At the ωB97M-V/SMD//B3LYP-D4 level, the first intermediate of hydrolysis of the Si-O bond of the SiO2 cluster model SiF3-OSiH3 in water (6 further explicit waters, in pure water, associative path; at this point: adduct) shows a Wiberg bond index of the Si–O bond to the leaving group of 0.67, an IAO net charge q(Si) of the central atom of 2.02 e and a leaving O atom charge (IAO) of -1.01 e.
According to ωB97M-V/SMD//B3LYP-D4, the second transition state in the aqueous cleavage of the Si-O bond of Si(CH3)2-O in the ring Si(CH3)2O(SiH2O) (a cluster model of a low-k organosilicate) by H3PO4 (3 further explicit waters, etchant at 1 mol/L, associative path; at this point: 2 H transfers) has a Wiberg bond index of the Si–O bond to the leaving group of 0.52, an IAO net charge q(Si) of the central atom of 1.65 e and a leaving O atom charge (IAO) of -0.88 e.
At the ωB97M-V/SMD//B3LYP-D4 level, the second transition state in the aqueous cleavage of the Si-O bond of Si(OSiH3)2(O⁻)-OSiH3 (a cluster model of SiO2 in an alkali) by water (3 further explicit waters, in pure water, associative path; at this point: Si-O breaks) shows a Wiberg bond index of the Si–O bond to the leaving group of 0.22, an IAO net charge q(Si) of the central atom of 1.88 e and a leaving O atom charge (IAO) of -1.02 e.
At the ωB97M-V/SMD//B3LYP-D4 level, the intermediate in the aqueous cleavage of the Si-O bond of Si(CH2Cl)(CH3)2-OSiH3 (a cluster model of a silylated oxide or low-k film) by F⁻ (3 further explicit waters, etchant at 1 mol/L, associative path; at this point: adduct) shows a Wiberg bond index of the Si–O bond to the leaving group of 0.51, an IAO net charge q(Si) of the central atom of 1.54 e, a leaving O atom charge (IAO) of -1.02 e and a Wiberg bond index (WBI) for the new Si-F bond of 0.32.
At the ωB97M-V/SMD//B3LYP-D4 level, the second intermediate in the aqueous cleavage of the Si-O bond of SiF3-OSi(OH)3 (a cluster model of SiO2) by acid hydrolysis with H3O⁺ (1 further explicit water, etchant at 1 mol/L, associative path; at this point: adduct) shows a Wiberg bond index of the Si–O bond to the leaving group of 0.30, an IAO net charge q(Si) of the central atom of 2.07 e and a leaving O atom charge (IAO) of -0.83 e.
At the ωB97M-V/SMD//B3LYP-D4 level, the second transition state in the aqueous cleavage of the Si-O bond of Si(OH)3-OPO(OH)2 (a cluster model of phosphosilicate glass) by two HF (3 further explicit waters, etchant at 1 mol/L, its parts already together, associative path; at this point: Si-O breaks) shows a Wiberg bond index of the Si–O bond to the leaving group of 0.17, an IAO net charge q(Si) of the central atom of 1.98 e and a leaving O atom charge (IAO) of -1.00 e.
According to ωB97M-V/SMD//B3LYP-D4, the third transition state in the aqueous cleavage of the Si-O bond of Si(CH3)(OH)2-OSiH3 (a cluster model of a low-k organosilicate) by water (2 further explicit waters, in pure water, associative path; at this point: Si-O breaks and 3 H transfers) has a Wiberg bond index of the Si–O bond to the leaving group of 0.46, an IAO net charge q(Si) of the central atom of 1.78 e and a leaving O atom charge (IAO) of -0.99 e.
According to ωB97M-V/SMD//B3LYP-D4, the first intermediate in the aqueous cleavage of the Si-O bond of SiF3-OSi(OH)3 (a cluster model of SiO2) by OH⁻ (2 further explicit waters, etchant at 1 mol/L, associative path; at this point: adduct) has a Wiberg bond index of the Si–O bond to the leaving group of 0.68, an IAO net charge q(Si) of the central atom of 2.00 e and a leaving O atom charge (IAO) of -1.03 e.
According to ωB97M-V/SMD//B3LYP-D4, the first transition state in the aqueous cleavage of the Si-O bond of Si(CH3)(OH)2-OSiH3 (a cluster model of a low-k organosilicate) by H2O2 (keeping its O-O bond) (3 further explicit waters, etchant at 1 mol/L, associative path; at this point: Si-O forms and 2 H transfers) has a Wiberg bond index of the Si–O bond to the leaving group of 0.57, an IAO net charge q(Si) of the central atom of 1.76 e, a leaving O atom charge (IAO) of -1.04 e and a Si-O Wiberg bond order (forming bond) of 0.41.
According to ωB97M-V/SMD//B3LYP-D4, TS1 of the acid hydrolysis, with H3O⁺ in aqueous solution, of the Si-O bond linking SiF3 and OSi(OH)3 in a SiO2 cluster model (no further explicit waters, etchant at 1 mol/L, associative path; at this point: Si-O forms and H transfer) has a Wiberg bond index of the Si–O bond to the leaving group of 0.58, an IAO net charge q(Si) of the central atom of 2.15 e, a leaving O atom charge (IAO) of -0.83 e and a Si-O Wiberg bond order (forming bond) of 0.15.
According to ωB97M-V/SMD//B3LYP-D4, the first intermediate in the aqueous cleavage of the Si-O bond of Si(OH)F2-OH by F⁻ with NH4⁺ (3 further explicit waters, etchant at 1 mol/L, its parts already together, associative path; at this point: adduct) has a Wiberg bond index of the Si–O bond to the leaving group of 0.68, an IAO net charge q(Si) of the central atom of 2.00 e and a leaving O atom charge (IAO) of -0.88 e.
At the ωB97M-V/SMD//B3LYP-D4 level, the first intermediate in the aqueous cleavage of the Si-O bond of Si(NH2)2(OH)-OSiH3 (a cluster model of silicon oxynitride) by H2F3⁻ (3 further explicit waters, etchant at 1 mol/L, associative path; at this point: adduct) shows a Wiberg bond index of the Si–O bond to the leaving group of 0.66, an IAO net charge q(Si) of the central atom of 1.85 e, a leaving O atom charge (IAO) of -1.03 e and a Wiberg bond index (WBI) for the new Si-F bond of 0.49.
At the ωB97M-V/SMD//B3LYP-D4 level, the transition state in the aqueous cleavage of the Si-O bond of Si(CH3)2-O in the ring Si(CH3)2O(SiH2O)3 (a cluster model of a low-k organosilicate) by water (helped by H3PO4) (3 further explicit waters, etchant at 1 mol/L, direct path with no adduct; at this point: Si-O forms, Si-O breaks and 2 H transfers) shows a Wiberg bond index of the Si–O bond to the leaving group of 0.39, an IAO net charge q(Si) of the central atom of 1.63 e, a leaving O atom charge (IAO) of -0.89 e and a Si-O Wiberg bond order (forming bond) of 0.38.
According to ωB97M-V/SMD//B3LYP-D4, the third transition state in the aqueous cleavage of the Si-O bond of Si(CH3)2F-OSiH3 (a cluster model of a low-k organosilicate) by water (3 further explicit waters, in pure water, associative path; at this point: Si-O breaks and H transfer) has a Wiberg bond index of the Si–O bond to the leaving group of 0.38, an IAO net charge q(Si) of the central atom of 1.71 e and a leaving O atom charge (IAO) of -0.96 e.
According to ωB97M-V/SMD//B3LYP-D4, the second transition state of attack by aqueous H3PO4 with H3O⁺ on the SiO2 model cluster Si(OSiH3)2(OH)-OH (Si–O cleavage pathway) (3 further explicit waters, etchant at 1 mol/L, its parts already together, associative path; at this point: Si-O breaks) has a Wiberg bond index of the Si–O bond to the leaving group of 0.25, an IAO net charge q(Si) of the central atom of 1.90 e and a leaving O atom charge (IAO) of -0.73 e.
At the ωB97M-V/SMD//B3LYP-D4 level, the 3rd TS of Si-O scission in SiO2 wet etching (etchant HF, water solvent, cluster model Si(OH)2F-OSi(OH)3) (4 further explicit waters, etchant at 1 mol/L, associative path; at this point: Si-O breaks) shows a Wiberg bond index of the Si–O bond to the leaving group of 0.22, an IAO net charge q(Si) of the central atom of 2.01 e and a leaving O atom charge (IAO) of -0.88 e.
According to ωB97M-V/SMD//B3LYP-D4, the first transition state in the aqueous cleavage of the Si-O bond of Si(CH3)2-O in the ring Si(CH3)2O(SiH2O) (a cluster model of a low-k organosilicate) by acid hydrolysis with H3O⁺ (3 further explicit waters, etchant at 1 mol/L, associative path; at this point: Si-O forms) has a Wiberg bond index of the Si–O bond to the leaving group of 0.64, an IAO net charge q(Si) of the central atom of 1.69 e, a leaving O atom charge (IAO) of -0.97 e and a Si-O Wiberg bond order (forming bond) of 0.08.
According to ωB97M-V/SMD//B3LYP-D4, the second transition state in the aqueous cleavage of the Si-O bond of Si(OH)2F-OSi(OH)3 (a cluster model of SiO2) by acid hydrolysis with H3O⁺ (6 further explicit waters, etchant at 1 mol/L, associative path; at this point: H transfer) has a Wiberg bond index of the Si–O bond to the leaving group of 0.41, an IAO net charge q(Si) of the central atom of 1.93 e and a leaving O atom charge (IAO) of -0.89 e.
At the ωB97M-V/SMD//B3LYP-D4 level, the intermediate in the aqueous cleavage of the Si-O bond of SiH2(SiH3)-OH (a cluster model of silicon) by OH⁻ (3 further explicit waters, etchant at 1 mol/L, associative path; at this point: adduct) shows a Wiberg bond index of the Si–O bond to the leaving group of 0.48, an IAO net charge q(Si) of the central atom of 0.90 e and a leaving O atom charge (IAO) of -0.93 e.
According to ωB97M-V/SMD//B3LYP-D4, the fourth transition state in the aqueous cleavage of the Si-O bond of SiF3-OAl(OH)3⁻ (a cluster model of a silicate of Al) by OH⁻ (3 further explicit waters, etchant at 1 mol/L, associative path; at this point: Si-O forms) (remark: continuum solvation is poor at so high a charge) has a Wiberg bond index of the Si–O bond to the leaving group of 0.56, an IAO net charge q(Si) of the central atom of 1.97 e, a leaving O atom charge (IAO) of -0.85 e and a Si-O Wiberg bond order (forming bond) of 0.09.